Computed values

initially bare Al(111), then modified (added O: 10.9 per nm²), recoil ejection of Al from the surface, kick along the outward normal to the Al atom, which has 9 Al-Al and 3 Al-O bonds to the surface and lies 0.68 Å below the highest atom, 0.83 nm² cell at 0 K | r²SCAN molecular dynamics (remark: not checked against measurements) | estimated outward kinetic energy of the ejected Al atom after a recoil of 9.519 eV 0.30 eV | estimated outward kinetic energy of the ejected Al atom after a recoil of 11.54 eV 2.65 eV